[DFT-HSE06] rhombohedral iridium(VI) oxide (IrO3) (#167), (11-20) slab, 9.6-Å-thick slab: workfunction = 7.00 eV